Simulation summary

HSE06 gives the Ga_Ge–Al_Ge complex in rutile GeO2 (charge -1, spin 1/2, about Cs symmetry, nucleus: Ge with 6 O at 1.83 to 1.95 Å, 1.95 Å from the atom with the most spin) (remark: the isotropic part lacks core polarization) a ⁷³Ge principal hyperfine coupling constant of smallest magnitude of 8.00 MHz, an intermediate-magnitude principal value of the ⁷³Ge hyperfine tensor of 8.39 MHz and a largest-magnitude principal value of the ⁷³Ge hyperfine tensor of 9.09 MHz.
HSE06 gives the Ge_Al–Ge_Al complex in AlN (charge +1, spin 1/2, about Cs symmetry, nucleus: Ge with 4 N at 1.82 to 1.89 Å, part of the defect, 3.22 Å from the atom with the most spin) (remark: this charge is never the stable one; rough, as it's sensitive to the k-mesh; the isotropic part lacks core polarization) a ⁷³Ge principal hyperfine coupling constant of smallest magnitude of -1.61 MHz, an intermediate-magnitude principal value of the ⁷³Ge hyperfine tensor of -2.01 MHz and a largest-magnitude principal value of the ⁷³Ge hyperfine tensor of -5.67 MHz.
HSE06 gives the Mn_Ga–Ge_Ga complex in GaN (charge +1, spin 2, about C1 symmetry, nucleus: Ge with 4 N at 1.85 to 1.89 Å, part of the defect, 3.24 Å from the atom with the most spin) (remark: the isotropic part lacks core polarization) a ⁷³Ge principal hyperfine coupling constant of smallest magnitude of -1.67 MHz, an intermediate-magnitude principal value of the ⁷³Ge hyperfine tensor of -1.80 MHz and a largest-magnitude principal value of the ⁷³Ge hyperfine tensor of -2.06 MHz.
HSE06 predicts that the Ga_Si–Ga_Si complex in zincblende Si0.5Ge0.5 (an ordered alloy, charge -1, spin 1/2, about C2v symmetry, nucleus: Ge with 3 Si at 2.39 to 2.40 Å and 1 Ga at 2.45 Å, 3.92 Å from the atom with the most spin, mean of 2 alike) (remark: the cell is far too small for this state; the isotropic part lacks core polarization) has a ⁷³Ge principal hyperfine coupling constant of smallest magnitude of -4.34 MHz, an intermediate-magnitude principal value of the ⁷³Ge hyperfine tensor of -4.62 MHz and a largest-magnitude principal value of the ⁷³Ge hyperfine tensor of -15.5 MHz.
HSE06 gives the N_Ge–C_Ge complex in Ge (at the measured lattice, charge -2, spin 1/2, about C1 symmetry, nucleus: Ge with 4 Ge at 2.45 to 2.54 Å, 5.61 Å from the atom with the most spin) (remark: probably depends on the cell's size; rough, as it's sensitive to the k-mesh; the isotropic part lacks core polarization) a ⁷³Ge principal hyperfine coupling constant of smallest magnitude of -22.3 MHz, an intermediate-magnitude principal value of the ⁷³Ge hyperfine tensor of -22.9 MHz and a largest-magnitude principal value of the ⁷³Ge hyperfine tensor of -33.3 MHz.